Simulation summary

r²SCAN gives RbMg4Sb3 [P4/mmm] a harmonic average of the effective mass of holes over crystal directions of 0.557 m_0. PET-OMAD-S (machine-learned potential) predicts that MgCdSe2 [P4/mmm] has a mean atomic volume of 21.5 A^3/atom. r2SCAN+SOC gives Y2PdTe [R3m] an E_form of -1.19 eV/atom. r²SCAN gives BaNbAuAs2 [I-4m2] a D_calc of 7.916 g/cm3, an average nearest-neighbor distance of 2.793 Å, a unit cell dimension a of 4.221 Å, a c of 13.59 Å and an average Au-site bond length (4 nearest neighbors) of 2.613 Å. r²SCAN gives K2GeSnBi2 [P3m1] a mean atomic volume of 36.5 A^3/atom. r2SCAN+SOC gives SnGe2 [P-3m1] (+1% biaxial strain in the (0001) plane) a density of electronic states g(E) within roughly 0.2 eV on either side of the Fermi level of 0.037 states/eV per atom, an energy difference ΔE with respect to the unstrained lattice of 2.232 meV/atom and an avg. in-plane stress (+ = tension) of 1.315 GPa. r²SCAN predicts that In3Ga2P4Sb [R3m] (+1.6% biaxial strain in the (0001) plane) has an energy difference ΔE with respect to the unstrained lattice of 5.331 meV/atom and an avg. in-plane stress (+ = tension) of 2.062 GPa. GGA-PBEsol predicts that Ag4TiTe4 [I-42m] (remark: without LO-TO splitting) has a maximum zone-center phonon frequency (no LO-TO splitting) of 245 cm⁻¹. GGA-PBEsol predicts that Cd5MgSSe5 [R3] (remark: doubtful) has an average ε_∞ of 6.768 and a polarization-averaged long-wavelength refractive index of 2.602. PET-OMAD-S (machine-learned potential) gives Ag2Ga3Al3 [R32] a polycrystalline shear modulus in the Voigt-Reuss-Hill approximation of 13.68 GPa, a Young's modulus (Voigt–Reuss–Hill average) of 38.59 GPa, a C11 of 90.93 GPa, a C12 of 60.53 GPa, a C13 of 64.96 GPa and a C33 of 84.85 GPa. PET-OMat-S (machine-learned potential) predicts that B5P3NSb [R3m] (remark: without LO-TO splitting) has a maximum zone-center phonon frequency (no LO-TO splitting) of 915 cm⁻¹. SevenNet-l3i5 (machine-learned potential) gives AgHg2AlSe4 [I-42m] an E_form of -0.42 eV/atom. GGA-PBEsol predicts that Lu3ScN2O3 [Cm] has an ε(0) of 19.8. SCAN gives WTiSi [Pmmn] (in the WMoSi lattice) a density of electronic states g(E) within roughly 0.2 eV on either side of the Fermi level of 0.498 states/eV per atom. HSE gives Zr2RuZn [P4/mmm] (in the Ti2RuZn lattice) a density of electronic states g(E) within roughly 0.2 eV on either side of the Fermi level of 0.276 states/eV per atom and a ⟨v_F⟩ of 4.844 10⁵ m/s. HSE predicts that CaSn2As [P4/mmm] (on the lattice of CaSn2Sb) (remark: without LO-TO splitting) has a maximum zone-center phonon frequency (no LO-TO splitting) of 163 cm⁻¹.